First-principles data

Within GW (G0W0@r2SCAN), chalcopyrite CdGeAs2 in I-42d, tetragonal (start: r²SCAN) is found to have a computed bandgap of 0.41 eV. Experiment gives CdGeAs2 (I-42d) a band gap of 0.53 eV (chalcopyrite, 298 K).
Within r2SCAN+rVV10, harmonic, cubic Nb4Pt4In3Ga in P-43m, cubic is found to have a lowest Γ-point optical phonon frequency (r2SCAN, negative if imaginary) of 91 cm^-1, a max. phonon frequency at q = 0 (r2SCAN, without NAC) of 237 cm^-1, a r2SCAN minimum phonon frequency ω_min over cell-doubling modes (< 0 if imaginary) of 63 cm^-1, a r2SCAN most negative phonon frequency (0 if no imaginary modes) of 0 cm^-1, a highest lattice vibrational frequency from the r2SCAN meta-GGA of 239 cm^-1 and a mean vibrational frequency from the r²SCAN functional of 161 cm^-1.
Within vdW-DF-cx, Rb2Pt3SnTe6 in R-3m is found to have a magnetization M of 0.00 μ_B/atom.
Within r2SCAN+rVV10, the (132) surface of Bi2SeS3 in Cmc21 is found to have a surface energy γ of 0.47 J/m^2.
Within r²SCAN, tetragonal La2Pt5B2 in P4/mmm, tetragonal is found to have an average volume per atom of 17.2 A^3/atom.
Within r2SCAN+rVV10, cubic Mg2Sn3Se6S2 in P213, cubic is found to have a K0 of 48 GPa.
Within r²SCAN, trigonal Be3B7N7Te3 in P-3, trigonal is found to have a computed smallest direct gap of 2.88 eV.
monoclinic Cd3(SH)S2Cl in C2/c, monoclinic was studied in HSE06, where its computed bandgap equals 2.77 eV.
A (3 3 1)-oriented surface of eta-phase (Nb3Ni2Si) (NM calculation) was studied in r²SCAN, where its surface energy γ equals 2.69 J/m^2.
tetragonal RaCuO2 in P42/mmc, tetragonal was studied in r2SCAN+U, where its K0 equals 105 GPa.
triclinic Li4Cr5F30 in P-1, triclinic was studied in r2SCAN+U+rVV10, where its computed bandgap equals 0.14 eV.
rhombohedral LaSCl in R-3m, rhombohedral was studied in r2SCAN+rVV10, where its magnetization M equals 0.00 μ_B/atom.
Within r²SCAN, interstitial He in Hf3Zr5N2 in Ibam is found to have a binding energy of a single interstitial He atom of -2.32 eV, a ΔV_rel(He_i) of 6.7 Å^3 and a change in total magnetic moment of the cell on adding one He atom of 0.00 μ_B.
Within HSE06, rhombohedral LaSc(BO3)2 in R-3, rhombohedral is found to have a computed smallest direct gap of 6.66 eV, a D_calc of 4.24 g cm⁻³ and an energy relative to competing phases of 12 meV atom⁻¹.
tetragonal CsRu4Ge3 in P4/mmm, tetragonal was studied in r2SCAN+rVV10 (remark: the magnetic order is undecided), where its maximum local magnetic moment equals 0.62 μ_B, its μ0M equals 0.17 T, its absolute DOS spin polarization at EF equals 14 % and its E(lowest non-FM order) − E(FM) equals 0.2 meV per magnetic atom.
Within r2SCAN+rVV10, orthorhombic La2BiTaO7 in Cmcm, orthorhombic is found to have a K0 of 151 GPa.
Within r²SCAN, an orthorhombic K2MgSiO4(0 1 2) slab in Pca21, orthorhombic is found to have a surface energy γ of 0.77 J/m^2.
cubic Li3Mg12FeO16 in Im-3m, cubic was studied in r2SCAN+U (remark: the magnetic order is undecided), where its maximum local magnetic moment equals 2.85 μ_B, its μ0M equals 0.12 T and its E(lowest non-FM order) − E(FM) equals 0.0 meV per magnetic atom.
trigonal Cr2MoO6 in P321, trigonal was studied in r2SCAN+U, where its K0 equals 206 GPa.
Within r²SCAN, cubic PaCo2Sn in Fm-3m, cubic is found to have a D_calc of 11.14 g cm⁻³, an energy relative to competing phases of 75 meV atom⁻¹, a crystal binding energy relative to isolated atoms of 4.99 eV per atom and a DOS(EF) of 0.47 per eV per atom.
monoclinic Ga7Se10 in C2, monoclinic was studied in HSE06, where its computed bandgap equals 2.38 eV.
Within r2SCAN+rVV10, CsY3Te4 in R-3m is found to have a D_calc of 5.63 g cm⁻³, a crystal binding energy relative to isolated atoms of 4.58 eV per atom and a DOS(EF) of 0.414 per eV per atom.
Within r2SCAN+rVV10, a trigonal Ga2S3(0001) slab in P-3m1, trigonal (remark: about 1.6 eV more on a face of like energy) is found to have an ionization potential (semilocal DFT) of 5.55 eV and a χ (semilocal DFT) of 3.54 eV.
orthorhombic ZrGe2 in Cmmm, orthorhombic was studied in r²SCAN, where its mean E_vac for a set of vacancies equals 0.74 eV.
YNi2Si2 in I4/mmm was studied in r²SCAN, where its D_calc equals 5.89 g cm⁻³, its energy relative to competing phases equals -60 meV atom⁻¹, its crystal binding energy relative to isolated atoms equals 5.43 eV per atom and its DOS(EF) equals 0.60 per eV per atom.
Within r2SCANh, triclinic Cu12Hg5BeIn12S30 in P1, triclinic is found to have an average volume per atom of 21.6 A^3/atom.
Within r²SCAN, monoclinic Rb2BaCu4O8 in C2/m, monoclinic is found to have a D_calc of 4.53 g cm⁻³, an energy relative to competing phases of 37 meV atom⁻¹ and a crystal binding energy relative to isolated atoms of 4.03 eV per atom.
Within r²SCAN, tetragonal LaMgGe in P4/nmm, tetragonal is found to have a D_calc of 5.26 g cm⁻³, a crystal binding energy relative to isolated atoms of 3.89 eV per atom and a DOS(EF) of 0.297 per eV per atom.
Sr6Te2O13 in P1 was studied in r²SCAN, where its K0 equals 88 GPa.
AgMoO3 in Pm-3m was studied in r²SCAN (remark: the magnetic order is undecided), where its maximum local magnetic moment equals 0.10 μ_B, its μ0M equals 0.04 T, its absolute DOS spin polarization at EF equals 5 % and its E(lowest non-FM order) − E(FM) equals 2 meV per magnetic atom.
Within HSEsol, orthorhombic ZnBeGeSiN4 in Pmc21, orthorhombic is found to have a computed smallest direct gap of 4.41 eV and a D_calc of 5.02 g cm⁻³.
rhombohedral PrRhS3 in R-3, rhombohedral was studied in r²SCAN, where its D_calc equals 5.12 g cm⁻³ and its energy relative to competing phases equals 233 meV atom⁻¹.